First-principles data

## rhombohedral V$_{3}$MoO$_{6}$ in R3
r2SCAN+U results
bulk modulus: 216 GPa

## tetragonal Y$_{2}$MnRh$_{4}$Ge$_{3}$ in P-4m2
r2SCAN meta-GGA results
bulk modulus: 146 GPa

## tetragonal LaMg$_{4}$Pd$_{2}$ in P4$_{2}$/mnm
r2SCAN meta-GGA results
bulk modulus: 62 GPa

## tetragonal ScNiGa$_{5}$ in P4/mmm
r2SCAN meta-GGA results
bulk modulus: 98 GPa